boron arsenide (BAs), 2D slab by PET-OMat-S+D3(BJ) (machine-learned potential) → mean in-plane Young's modulus of the sheet 114.2 N/m
WTe2, sheet by LAK → mean in-plane Young's modulus of the sheet 86.97 N/m